DFT-HSE06 predicts that silver bismuth sulfide (AgBiS2) [R-3m] has a calculated direct band gap of 1.92 eV, a crystal density of 7.07 g/cm3 and an energy relative to the most stable decomposition products of 14 meV atom⁻¹. In experiments on AgBiS2 (matildite, P-3m1), the density is 6.9 g/cm³ (measured density). r²SCAN, from the Fermi surface predicts that Lu3NiGa3Ge2 (lutetium nickel gallium germanide) [P-62m] has a ⟨ħω_p⟩ of 3.69 eV. r²SCAN+rVV10 with independent particles and HSE06's gap, where absorption reaches 1 per μm gives rhombohedral barium titanate (remark: by direct transitions alone, 0.32 eV above the indirect gap) a photon energy at which the absorption coefficient reaches 1 μm⁻¹ of 4.15 eV. DFT-PBEsol gives YSeS [P4/nmm] a volume of 20.5 A^3/atom.